Computed values

[r2SCAN+rVV10] chalcopyrite MgSiSb2, (101) surface plane: surface energy = 0.71 J/m²